Relaxed structures from a DFT study of the reaction OH* + MeOH → OMe* + H2O (surface group's replacement) on hydroxylated wurtzite ZnO(0001), with 5.6 bridging OH per nm²

They can include metastable forms and reference structures, such as a clean host or a free molecule. Learned potentials proposed many of the starting structures, and made any amorphous part.

A slab (CH14O54Zn48), relaxed in r2SCAN+rVV10 with the first 54 atoms held:
117
Lattice="11.174 0 0 -5.587 9.677 0 0 0 27.5" pbc="T T F"
H 0.863 1.576 6
H 6.45 1.576 6
H 0.863 4.802 6
H 6.45 4.801 6
H 0.863 8.027 6
H 6.45 8.027 6
O 0.86 1.577 6.964
O 6.447 1.577 6.964
O 3.672 3.197 6.997
O 9.259 3.197 6.997
O 0.86 4.803 6.964
O 6.447 4.803 6.964
O -1.915 6.423 6.997
O 3.672 6.423 6.997
O 0.86 8.028 6.964
O 6.447 8.029 6.964
O -1.915 9.648 6.997
O 3.672 9.649 6.997
Zn 4.475 1.585 7.592
Zn 10.062 1.585 7.592
Zn 1.898 3.19 7.625
Zn 7.486 3.19 7.625
Zn -1.112 4.81 7.592
Zn 4.475 4.81 7.592
Zn -3.689 6.416 7.625
Zn 1.899 6.416 7.625
Zn -1.112 8.036 7.592
Zn 4.475 8.036 7.592
Zn -3.689 9.642 7.625
Zn 1.898 9.642 7.625
O 4.606 1.587 9.586
O 10.193 1.587 9.586
O 1.751 3.179 9.559
O 7.339 3.179 9.559
O -0.981 4.812 9.586
O 4.606 4.812 9.586
O 1.752 6.405 9.559
O 7.339 6.405 9.559
O -0.981 8.038 9.586
O 4.606 8.038 9.586
O -3.836 9.63 9.559
O 1.751 9.63 9.559
Zn 3.638 3.2 10.166
Zn 9.225 3.2 10.166
Zn -1.949 6.425 10.166
Zn 3.638 6.425 10.166
Zn -1.949 9.651 10.166
Zn 3.638 9.651 10.166
Zn 0.864 1.565 10.272
Zn 6.451 1.565 10.272
Zn 0.864 4.791 10.272
Zn 6.451 4.79 10.272
Zn 0.864 8.016 10.272
Zn 6.451 8.016 10.272
O 3.59 3.181 12.133
O 9.175 3.204 12.12
O -2.025 6.434 12.106
O 3.562 6.424 12.145
O -1.973 9.628 12.128
O 3.614 9.672 12.131
O 0.89 1.552 12.236
O 6.477 1.599 12.225
O 0.901 4.792 12.238
O 6.449 4.783 12.223
O 0.895 8.027 12.249
O 6.445 8.02 12.216
Zn 4.568 1.573 12.694
Zn 10.149 1.617 12.716
Zn -1.039 4.829 12.655
Zn 4.545 4.809 12.696
Zn -1.031 8.003 12.711
Zn 4.542 8.034 12.702
Zn 1.789 3.164 12.935
Zn 7.348 6.402 12.926
Zn -3.782 9.599 12.916
Zn 1.802 9.67 12.904
Zn 7.387 3.204 12.976
Zn 1.765 6.405 12.985
O 4.551 1.542 14.626
O 4.459 4.809 14.625
O -1.038 4.915 14.55
O -1.025 7.95 14.641
O 4.475 8.063 14.634
O 10.162 1.701 14.655
O 7.438 0.05 14.903
O 7.277 6.402 14.884
O -3.73 9.541 14.911
O 1.797 3.097 14.968
O 7.422 3.228 14.967
O 1.717 6.412 15.075
Zn 9.344 0.06 15.305
Zn 3.723 3.157 15.325
Zn -1.822 9.581 15.326
Zn 0.771 1.451 15.44
Zn -1.834 3.328 15.413
Zn -1.993 6.395 15.394
Zn 3.678 6.435 15.359
Zn 0.751 8.146 15.418
Zn 0.68 4.702 15.482
Zn 6.303 1.625 15.564
Zn 6.235 4.809 15.562
Zn 6.243 7.989 15.566
O 10.954 0.049 16.656
O 5.298 3.184 16.68
O 5.242 6.437 16.706
O -0.203 9.562 16.667
O -0.445 3.703 16.842
O -1.588 6.241 17.255
H -0.835 4.44 17.353
H 10.87 0.186 17.603
H 5.199 3.185 17.635
H -0.328 9.401 17.606
H 5.148 6.469 17.661
H -2.417 8.074 17.834
C -2.356 7.004 18.129
H -3.402 6.651 18.205
H -1.939 6.986 19.147
